First-principles data

single Zr atom adsorbed on Cu(111) by transition-state theory on RPBE with r2SCAN+rVV10's prefactor (remark: the same calculation in r2SCAN+rVV10 missed its lab check on barriers; functionals disagree on its spin; only a scale, as the barrier is under 3 kT) -> site-to-site jump frequency per path along the easiest direction at 25 °C 5.7e+11 s⁻¹, site-to-site jump frequency per path along the easiest direction at 100 °C 6.9e+11 s⁻¹, site-to-site jump frequency per path along the easiest direction at 250 °C 8.5e+11 s⁻¹, site-to-site jump frequency per path along the easiest direction at 400 °C 9.6e+11 s⁻¹
Si3N4 on the polar faces of GaN, Si atom (bonded to 3 N at 1.76 to 1.81 Å; 0.0 Å from the defect's centre; 1.0 Å into the amorphous Si3N4 from the interface at the N face (000-1) of GaN) at a Si dangling bond (backed by three N) (charge 0; spin moment 1 μB; 1.0 Å into the amorphous Si3N4 from the interface at the N face (000-1) of GaN) in a stack by HSE06 (remark: one small model of the interface) -> IAO partial charge on Si in the ground state 1.09 e
Pd at the Σ11 (113)[1-10] symmetric tilt grain boundary in fcc Ir, one solute atom per 0.86 nm² by r²SCAN (remark: this method missed its lab check) -> min E_seg vs. substitutional solute in bulk Ir (E_seg < 0: segregation favored) -0.23 eV
the reaction SiH2I2* → SiH2I* + I* on Si-terminated Mo3Si(110) precovered with 17.0 O per nm², 1.35 nm² cell by harmonic transition-state theory on RPBE//rev-vdW-DF2 (remark: the layer has a lower arrangement that the search missed; the surface itself rearranges; counts from the reactant's rearranged layer; the top may be too high, as its layer is in a higher form than the reactant's; the search may have missed a lower arrangement of the layer; may include a further rebuilding of the surface; any barrier to entering the layer is left out; only an estimate, as no saddle converged) -> log10(reaction probability per collision from the gas) at 300 °C, site blocking by the layer ignored -14.2